{"compound": "Al2O3/Ge(001)", "system": "Al atom (bonded to 5 O at 1.76 to 2.08 Å; 3.6 Å from the defect's centre; 4.5 Å into the amorphous Al2O3 from the interface) at an O vacancy (charge +2; 3.5 Å into the amorphous Al2O3 from the interface) in a stack", "method": "HSE06 ΔSCF", "remark": "atoms' shifts narrowly missed their lab check; one small model of the interface; includes a wider rearrangement of the stack; the frozen core made Al's shifts 12% off in test molecules", "Al 2p BE shift (reference: mean peak position inside the amorphous Al2O3, defect absent) [eV]": 1.14}
{"compound": "near-interface V_O–H complex for HfO2/SiO2 on Si(001) in model 2", "system": "1.0 Å from the upper (001) face of Si, interface 1, into amorphous SiO2", "method": "r2SCAN meta-GGA", "remark": "one site in one model; the same calculation in HSE06 missed its lab check", "Fermi energy relative to the Si VBM at which charge states +1 and 0 are equally stable [eV]": 0.16}
{"compound": "the reaction TiI4* + SiCl3* → TiI3* + SiCl3I* on Si/Ti-terminated Ti5Si3(0001)", "method": "r2SCAN+rVV10//rev-vdW-DF2", "remark": "the same calculation in rev-vdW-DF2 missed its lab check; run without spin, with rev-vdW-DF2's change with spin added; the program warned about an electronic state; the barrier may be too low, as DFT didn't follow the whole path", "Ea relative to separately adsorbed reactants [eV]": 1.72}
{"compound": "single Zn adatom on the Os(0001) surface", "method": "DFT (PBEsol)", "remark": "the same calculation in r2SCAN+rVV10 missed its lab check on barriers", "hopping diffusion barrier E_hop along the lowest-barrier direction [eV]": 0.131}
{"compound": "Ca atom dissolved interstitially in amorphous Zn2SiO4", "system": "defect charge +2, ensemble average over cells", "method": "r2SCAN meta-GGA", "remark": "not checked against measurements; a learned potential made the glass; a lower path may be missing", "effective migration barrier over 10 Å, measured from the lowest site [eV]": 2.56}
{"compound": "beta-silicon carbide", "system": "Ni-on-Si substitution, 3C polytype, charge +1, spin 1/2, about C3v symmetry, nucleus: Ni with 4 C at 1.92 to 1.93 Å, part of the defect and with the most spin", "method": "PBEsol on HSE06 geometries", "remark": "transition-metal guests' couplings missed their lab check; the orbital term is left out, and may be large", "b(⁶¹Ni) (A∥ = a_iso + 2b) [MHz]": -40.8}
{"compound": "crystalline InGaZnO4 (R3m) at a substitutional Ge doping level of 1.4×10²¹/cm³ (Zn-site fraction 11.1%)", "system": "crystal with separate Ga and Zn layers, neutral dopants in a periodic supercell, undoped r2SCAN lattice parameters, Cs site symmetry, without SOC", "method": "HSE06 on r2SCAN geometries", "remark": "not checked against measurements", "electron Fermi energy (EF − Ec) from the unperturbed host band structure at the same carrier concentration [eV]": 1.896, "rigid-band DOS at EF of the host at the same n-type carrier concentration [per eV per cm³]": 3e+21}
{"compound": "amorphous In-Ga-O with In:Ga = 2:1", "system": "O atom (bonded to 1 In and 2 Ga; 1.79 Å from the defect) at interstitial H (charge +1; as a hydroxyl; nearest metals In at 2.4 Å, In at 2.4 Å, In at 2.7 Å, Ga at 2.7 Å and Ga at 2.9 Å)", "method": "r2SCAN meta-GGA", "remark": "not checked against measurements; a learned potential made the glass; without the cell's charged background, about 0.2 eV higher per unit of positive charge; with the core hole its sign may differ", "O 1s XPS binding energy shift (initial-state approximation) referenced to the mean of all O sites in the defect-free film [eV]": -0.19, "O 1s binding energy shift in the initial-state approximation, relative to the same atom without the defect [eV]": 0.18}
{"compound": "clean Si(111)-(2×2) with adatoms", "system": "reaction SiH2I2(g) → SiH2I* + I* (dissociative adsorption; SiH2I goes to the Si rest atom and I to the Si adatom) at an adatom and the nearest rest atom (bare Si and bare Si), 1.54 nm² simulation cell", "method": "r2SCAN+rVV10", "R(Si-Si) in the transition-state geometry, new bond [Å]": 2.81, "transition-state interatomic distance of the I–Si bond made in the reaction [Å]": 3.72, "TS bond length of the Si–I bond that is cleaved [Å]": 2.47, "νi(TS), lower bound [cm⁻¹]": 23}
{"compound": "m-zirconia", "system": "Hf-on-Zr substitution adjacent to a Ta-on-Zr substitution, charge 0, spin 1/2, about C1 symmetry, nucleus: O with 1 Ta at 2.15 Å and 3 Zr at 2.18 to 2.29 Å, 2.15 Å from the atom with the most spin", "method": "r2SCAN on HSE06 geometries", "¹⁷O nuclear quadrupole coupling e²Qq/h [MHz]": -1.10, "integrated spin magnetization in the atom's Voronoi volume [electrons]": 0.041}
{"compound": "Mn diffusion along the coincidence interface of Cu(111) with Mo(110)", "system": "matched at 10:8 surface cells, rotated by 5.3°, Mo strained by 0.3% and -1.7%", "method": "RPBE", "remark": "the same calculation in r2SCAN missed its lab check; an idealized interface", "substitutional manganese energy relative to the most stable manganese state there [eV]": 0.00, "energy of the Mn–vacancy complex on Cu sites above the most stable Mn configuration there [eV]": 0.92}
{"compound": "InGaZnO4", "space_group": "P2/m", "system": "Mg on Zn's site next to a vacancy of Zn, with its cations ordered, net spin 1 μB at charge -1 and 0 μB at charge -2", "method": "HISS", "remark": "one charge is never the lowest (negative U); such values missed their lab check", "vertical photoluminescence energy for electron capture at charge -1 [eV]": 0.72, "E_abs for electron photoemission to the conduction band from q = -2 (vertical) [eV]": 3.72, "vertical photoluminescence energy for hole capture at charge -2 [eV]": 0.33, "vertical optical transition energy for hole ionization at q = -1 [eV]": 3.32}
{"compound": "Pt single atom on free-standing 1L 1H-MoS2 with an opposite-face S divacancy at minimum separation, at 2% biaxial tensile strain", "method": "HSE06+rVV10 on r2SCAN+rVV10 geometries", "remark": "not checked against measurements; the top is a crossing of two electronic states; leaving the opening costs more", "activation energy for penetration of the sheet from the site where it lands [eV]": 1.19}
{"compound": "monoclinic hafnium oxide", "space_group": "#14", "system": "C-on-O substitution adjacent to a Sn-on-Hf substitution, charge -1, spin 1/2, on the O site with 4 Hf at a mean 2.20 Å, about C1 symmetry, nucleus: Hf with 6 O at 2.06 to 2.27 Å and 1 C at 2.28 Å, 2.28 Å from the atom with the most spin", "method": "HSE06 hybrid DFT", "remark": "this charge is never the stable one", "integrated spin magnetization in the atom's Voronoi volume [electrons]": -0.001, "d contribution to the site's PAW-sphere spin magnetisation [electrons]": -0.003}
{"compound": "sphalerite zinc selenide", "system": "Cl-on-Se substitution adjacent to an In-on-Zn substitution, most favourable atomic arrangement for each defect charge", "method": "HSE06 hybrid DFT", "remark": "not checked against measurements", "lowest principal elastic dipole moment at charge 0 (positive sign: defect expands the lattice) [eV]": -0.5, "P2 (q = 0), elastic dipole tensor eigenvalue with P1 ≤ P2 ≤ P3 (positive for expansion) [eV]": 6.6, "maximum eigenvalue of the elastic dipole tensor Pij for q = 0 (positive = expansive) [eV]": 8.4}
{"compound": "N2H4(ads) → 2 NH2(ads) on Mo(110) with 5.3 preadsorbed Cl atoms per nm²", "system": "periodic surface cell of 1.12 square nanometres", "method": "RPBE//rev-vdW-DF2", "remark": "not checked against measurements", "ΔE of reaction with adsorbates at infinite separation [eV]": -2.16}